Calculated properties

Cu2SrTe2 [#139], -2.4% uniaxial strain along [100]
functional: PBEsol
energy difference ΔE with respect to the unstrained lattice: 4.131 meV atom⁻¹
σ_uniaxial (tensile > 0): -2.313 GPa

PtAl [Pmmn]
functional: HSE12s
lowest optical phonon frequency at Γ (imaginary shown as negative): 38.60 cm-1

AlCaCoSi2 [#119]
functional: LAK
ΔEf: -0.30 eV atom⁻¹

AgAl2CuO4 [#187], -3.6% biaxial strain in the (0001) plane, other dimensions held
functional: r2SCAN
computed electronic band gap: 1.33 eV

ordered Mg3In0.5Al0.5 [#38]
functional: OFR2
average volume per atom: 21.1 Å³ per atom

ordered In0.25Al0.75As0.25Sb0.75 [#8]
functional: PET-OMat-S (machine-learned potential)
compression modulus: 49 GPa

CdSc2Si2 [#127]
functional: HSE06
ΔEf: -0.67 eV atom⁻¹

AgAl4Mg [#12], +1.6% biaxial strain in the (001) plane
functional: vdW-DF
average volume per atom: 18.6 Å³ per atom